First-principles data

compound & symmetry & system & functional & result \\
\hline
hcp elemental silver & - & - & PBEsol & DOS near EF (about ±0.2 eV) 0.281 states/eV per atom; mean carrier speed at the Fermi energy 13.29 10⁵ m/s \\
hexagonal PbZnTe₂ & P6̄m2 & at 0.5 GPa & PET-OMat-S+D3(BJ) (machine-learned potential) & cell volume per atom 34.8 Å^3/atom \\
NiCuAl2 & P4mm & - & BLYP & E_f -0.35 eV atom⁻¹ \\
trigonal LiAg₂ & P3̄m1 & - & revPBE & calculated VBM–CBM gap 0.00 eV \\
tetragonal W₂CoAl₅ & P4/mmm & - & PBEsol & DOS near EF (about ±0.2 eV) 0.427 states/eV per atom; near-EF spin polarization -54.94 %; maximum local spin moment 1.255 μB \\
monoclinic Pt₃Pd₂Ni₃Si₄ & Pm & uniaxially strained by +1.5% along [001] & PBEsol & DOS near EF (about ±0.4 eV) 0.215 states/eV per atom \\
Cs4SnWCl12 & P4/mmm & - & PBEsol & E_f -1.53 eV atom⁻¹ \\
tetragonal Ba₂NiVO₆ & P4/mmm & - & r2SCAN & DOS near EF (about ±0.2 eV) 0.321 states/eV per atom; near-EF spin polarization -55.64 %; maximum local spin moment 1.354 μB \\